According to HSE06 hybrid DFT, a gallium–arsenic divacancy (Vac_{Ga}–Vac_{As}) in zincblende gallium arsenide [F-43m, No. 216] (charge +1, spin 1/2, about Cs symmetry, nucleus: As with 3 Ga at 2.45 Å, with the most spin) (remark: sensitive to the k-mesh; the isotropic part lacks core polarization; in a test radical the isotropic part was over 25% off the all-electron value) has a principal HFCC A(⁷⁵As), smallest in magnitude of 222 MHz, an intermediate-magnitude principal value of the ⁷⁵As hyperfine tensor of 225 MHz and a largest-magnitude principal value of the ⁷⁵As hyperfine tensor of 694 MHz.

According to HSE06 hybrid DFT, F on the O site next to As on the Si site (F_{O}–As_{Si}) in α-quartz silica (charge -1, spin 1/2, about C1 symmetry, nucleus: As with 3 O at 1.83 to 2.04 Å, part of the defect and with the most spin) (remark: this charge is never the stable one; the isotropic part lacks core polarization; in a test radical the isotropic part was over 25% off the all-electron value) has a principal HFCC A(⁷⁵As), smallest in magnitude of -66.0 MHz, an intermediate-magnitude principal value of the ⁷⁵As hyperfine tensor of -79.7 MHz and a largest-magnitude principal value of the ⁷⁵As hyperfine tensor of 801 MHz.